Calculated properties

Task: estimate the DFT (PBE) result for InGa3Al2N6 (P-4m2) (-2.25% equibiaxial strain in (110), other strain components zero) (remark: without LO-TO splitting).
Answer: highest phonon wavenumber at q = 0 (without LO–TO splitting) 784 1/cm

Task: estimate the DFT-LDA result for cubic barium chloride (Fm-3m) (remark: without LO-TO splitting).
Answer: highest phonon wavenumber at q = 0 (without LO–TO splitting) 175 1/cm

Task: estimate the SevenNet-0 (machine-learned potential) result for LiPd2Sn2 (P4/nmm) (remark: without LO-TO splitting).
Answer: highest phonon wavenumber at q = 0 (without LO–TO splitting) 206 1/cm

Task: estimate the MACE-MPA-0 (machine-learned potential) result for Ba2NdIn (Fm-3m) (remark: without LO-TO splitting).
Answer: highest phonon wavenumber at q = 0 (without LO–TO splitting) 69 1/cm